1. CdCN2 [No. 166]: HSE06 computed band gap E_g 3.59 eV